Computed values

CsAsF6 in R-3, rhombohedral / r2SCAN+rVV10 / shear modulus 7 GPa / Young's modulus 19 GPa
NiGa2 in I4/mmm, tetragonal / r²SCAN / shear modulus 63 GPa / Young's modulus 162 GPa